First-principles data

When the gas-phase dissociation AsF2Br → AsFBr + F is calculated with ωB97M-V//ωB97X-D3(BJ) (remark: not checked against measurements), the 0 K bond dissociation energy is 4.68 eV.

We ran r2SCAN+rVV10 on zinc blende Al0.67Sc0.33N with In on 2.08% of the cation sites (stress-free, one quasi-random Al31Sc16InN48 cell) and found that its average effective coordination number of Al is 4.0, its average bond length of Al is 1.912 angstrom, its average effective coordination number of Sc is 4.0, its average bond length of Sc is 2.073 angstrom, its average effective coordination number of In is 4.0 and its average bond length of In is 2.128 angstrom.

When the reaction Si-CH3 + H2O → Si-OH + CH4 of one molecule with one Si-CH3 bond in carbon-doped oxide (SiCOH) with two CH3 for every three Si (amorphous Si$_{27}$C$_{18}$O$_{45}$H$_{54}$ model) (a single typical 1.83 Å bond between the attacked Si (bound to 3 O, 1 C) and the leaving C (bound to 3 H, 1 Si, angles to the bond 108°, 111°, 113°)) is calculated with r2SCAN on r2SCAN+rVV10 geometries (remark: the same calculation in r2SCAN+rVV10 missed its lab check on reaction energies; the glass is a bond-switching model), the reaction energy ΔE (from the isolated molecule and bare glass, byproduct released as gas, negative if favorable) is -1.37 eV.

When a Zn atom (neighbours O at 1.89, 2.08, 2.10 and 2.13 Å; nearest metal Zn at 3.02 Å; 4.87 Å from the defect) at an O vacancy (charge +1; the missing O was bonded to 2 In and 1 Zn; nearest metals In at 2.0 Å, In at 2.5 Å, Zn at 2.7 Å, Ga at 3.3 Å and In at 3.6 Å) in amorphous InGaZnO4 of low density (4.75 g/cm³) is calculated with LAK on r2SCAN geometries (remark: not checked against measurements; a learned potential made the glass; the isotropic part lacks core polarization; this form is never the stable one in HSE06), the Fermi contact term a$_{iso}$ for ⁶⁷Zn is 11.7 MHz, the smallest-magnitude principal value of the ⁶⁷Zn hyperfine tensor is 11.1 MHz, the ⁶⁷Zn hyperfine coupling A$_{yy}$ (intermediate-magnitude principal value) is 11.2 MHz and the largest-magnitude principal value of the ⁶⁷Zn hyperfine tensor is 12.8 MHz.